DFT results

Within r2SCAN, C49 HfGe2(001) (9.4 Å thick film) is found to have an electron work function of 4.3 eV.
A sheet of InCr3O4Cl4 [Fmm2] (2 layers) was studied in rev-vdW-DF2, where its me* equals 1.01 m₀.
Within PBE, a neutral missing lanthanum atom (v_La) (site 1 of 3) in YLa3O6 [Pm] (periodic cell with 30 atoms) is found to have a mean outward displacement of first-shell atoms from the defect site of 0.310 Å and a maximum displacement of a host atom from its unrelaxed position of 1.114 Å.
MoW2Si4Ge2 [C2] was studied in PBE, where its length of lattice vector a equals 4.684 Å, its unit-cell parameter b equals 8.151 Å, its lattice constant c equals 6.700 Å, its ρ_calc equals 9.364 g/cm^3, its average distance from each atom to its closest neighbor equals 2.587 Å and its conventional-cell β equals 90.20 degrees.
yellow TlI was studied in rev-vdW-DF2, where its formation energy from the elements equals -0.9 eV/atom. Measurements on TlI (Cmcm) find a formation enthalpy of -31.1 kcal/mol (298 K).
NiCo2RuSi8 [Cmmm] was studied in vdW-DF-cx (remark: doubtful: it includes the strain energy of another functional's geometry), where its formation energy from the elements equals -0.4 eV/atom.
An ultrathin sheet of SnZrS4 [P2/m] (4 ML) was studied in PBE+D3(BJ) (remark: doubtful: the gap is so narrow that the bands may be crossed or inverted), where its calculated min. direct gap equals 0.853 eV.
Cd2Zn2Mg2SSe5 [P3m1] was studied in PET-OMAD-S (machine-learned potential), where its bulk elastic modulus equals 54 GPa.
Within SevenNet-0 (machine-learned potential), NaCsH2O2 [Pm] is found to have a cell volume per atom of 19 Å3/atom.
MoCrN2(10-10) [P63/mmc] (12.0 Å thick film) was studied in PBE (remark: doubtful), where its average distance from each atom to its closest neighbor equals 2.041 Å, its height difference between the highest and lowest nuclei in the film equals 11.04 Å and its minimum nearest-neighbour distance equals 1.950 Å.
Within HSE06, TiBrCl [P4/nmm] is found to have a largest on-site spin moment of 1.686 μ_B.
Within PBEsol, sodium on the magnesium site (Na_Mg) in K2NiF4-type MgRb2F4 (1/5 substitution) is found to have a total magnetization of the cell of 1 μ_B and a largest on-site spin moment of 0.119 μ_B.